Computed values

Within PET-OMAD-S (machine-learned potential), Ca₂Os₂Ge₂C in C2/m is found to have an atomic volume of 17.7 Å³ per atom.